{"formula": "CoOsO4", "sg": "Cmmm", "xc": "r2SCAN", "total magnetic moment per atom [μB/atom]": 0.00}
{"formula": "LiFeF4", "sg": "P-1", "xc": "r²SCAN+U", "D_calc [g/cm^3]": 3.46, "energy above the convex hull of competing phases [meV atom⁻¹]": 30}
{"formula": "FeO2", "sg": "P42/mnm", "xc": "r2SCAN", "D_calc [g/cm^3]": 4.89, "energy above the convex hull of competing phases [meV atom⁻¹]": 0}
{"formula": "LiAl2B2", "sg": "R-3m", "xc": "PBE", "total magnetic moment per atom [μB/atom]": 0.00}
{"formula": "potassium hexafluoroniobate(V)", "sg": "P-31c", "case": "compare: structure", "xc": "PBEsol against the same structure", "PBEsol total energy minus that of the lower structure in the attempt's report [meV atom⁻¹]": -3}
{"formula": "K2HgCl6", "sg": "Fm-3m", "xc": "PBE", "cell volume per atom [Å³/atom]": 28.6}
{"formula": "Th2ReC3", "sg": "Immm", "xc": "r2SCAN", "total magnetic moment per atom [μB/atom]": 0.00}
{"formula": "NaLuW2O8", "sg": "I-4", "xc": "PBEsol", "total magnetic moment per atom [μB/atom]": 0.00}